| crystal | symmetry | case | theory | remark | ΔE_sub [eV] |
|---|---|---|---|---|---|
| aluminium monoselenide (AlSe) | P63mc, #186 | Br-for-Se substitution (site 4 of 4), 1 out of 24 | LDA | doubtful: it includes the strain energy of another functional's geometry | 0.73 |
| LaYBiTe | R3m | Br substituting for Te, 1 in 7 | LDA | - | 0.28 |
| ordered Mg0.5Zn0.5Ni2 | F-43m, #216 | In-for-Zn substitution, 1 out of 4 | PET-OMat-S (machine-learned potential) | - | -0.15 |
| Y2Sc3In3N8 | C2/m, #12 | Lu-for-Y substitution, 1 out of 4 | GGA-PBEsol | - | -0.27 |
| BaBi2F12 | P-1 | Cl substituting for F (site 4 of 6), 1 in 24 | SCAN+rVV10 | doubtful: it includes the strain energy of another functional's geometry | 1.73 |
| potassium tetrafluoridobromate(III) (KBrF4) | I4/mcm, #140 | Ba-for-K substitution, 1 out of 4 | r2SCAN+D4 | - | -2.77 |
| Sc3HfC2S2 | P3m1, #156 | Se-for-S substitution (next to 3 Hf and 3 Sc), 1 out of 8 | r2SCAN+SOC | doubtful: it includes the strain energy of another functional's geometry | 0.81 |
| Mo2V2S7Se | P1, #1 | P-for-S substitution (site 1 of 7), 1 out of 14 | MS-PBEl | doubtful: it includes the strain energy of another functional's geometry | 1.51 |